r2SCAN meta-GGA gives LaAuAs2 (space group P4/nmm) a Fermi-level density of states of 0.23 per eV per atom.